A 2D form of PbPSe₃ (on the lattice of PbPTe3) was studied in HSE06@PBE, where its electron affinity χ equals 4.42 eV.

Within HSEsol, a sheet of KBiCl4 is found to have an electron affinity χ of 4.55 eV.

A 2D form of ordered Sn₀.₂₅Ge₀.₇₅Se (-1.6% biaxial strain in its plane) was studied in DFT-PBE (remark: doubtful), where its electron affinity χ equals 3.37 eV.

A 2D form of HfSSe was studied in DFT (LDA), where its electron affinity χ equals 5.36 eV.

A 2D form of InTe (on the lattice of InSe) was studied in DFT-r2SCAN, where its electron affinity χ equals 3.72 eV.

Within DFT-r2SCAN, a sheet of CuCl2 (+2% biaxial strain in its plane) is found to have an electron affinity χ of 6.35 eV.

A 2D form of GeSe was studied in rev-vdW-DF2, where its electron affinity χ equals 3.49 eV.

Within DFT-HSE06, a 2D form of CrOF is found to have an electron affinity χ of 4.31 eV.

A 2D form of ordered WS₁.₅Se₀.₅ (+0.5% uniaxial strain in its plane, at right angles to a shortest lattice vector) was studied in optB88-vdW (remark: doubtful), where its electron affinity χ equals 3.68 eV.

Within DFT-PBE, a 2D form of WS₂ is found to have an electron affinity χ of 3.91 eV.

A 2D form of ordered HfSe₀.₇₅S₁.₂₅ (-1.2% biaxial strain in its plane) was studied in RPBE, where its electron affinity χ equals 5.06 eV.

A 2D form of PbMnCl₂I₂ (+2.4% biaxial strain in its plane) was studied in revPBE, where its electron affinity χ equals 3.77 eV.

Within DFT-PBEsol, a 2D form of AlCl₃ (+1% biaxial strain in its plane) is found to have an electron affinity χ of 2.34 eV.

A 2D form of Bi₂InSbTe₆ was studied in HSE06@PBE (remark: doubtful), where its electron affinity χ equals 4.65 eV.

Within PBE0@PBE, a 2D form of WTe₂ is found to have an electron affinity χ of 2.83 eV.

Within r²SCAN+rVV10, a 2D form of CrPS₄ is found to have an electron affinity χ of 4.84 eV.

Within DFT-PBE, a sheet of ZrSn3S4Se4 (remark: doubtful) is found to have an electron affinity χ of 5.79 eV.

A 2D form of SnBiSbSe₄ was studied in DFT-PBE (remark: doubtful), where its electron affinity χ equals 4.98 eV.

A 2D form of PbHgSe₂ (+0.75% biaxial strain in its plane) was studied in HSE03 (remark: doubtful), where its electron affinity χ equals 5.57 eV.

A sheet of PtSSe (-2% biaxial strain in its plane) was studied in LDA+SOC (remark: doubtful), where its electron affinity χ equals 5.00 eV.

Within DFT-HSE06, a 2D form of CoBr₂ is found to have an electron affinity χ of 3.81 eV.

A sheet of PbZnTe2 (-0.5% biaxial strain in its plane) was studied in revPBE+D3(BJ) (remark: doubtful), where its electron affinity χ equals 3.73 eV.

Within DFT-PBEsol, a 2D form of SnSe is found to have an electron affinity χ of 3.50 eV.

Within PBE+D3(BJ), a 2D form of Bi₃Sb₃SeS₂Te₆ (-1.6% biaxial strain in its plane) (remark: doubtful) is found to have an electron affinity χ of 3.89 eV.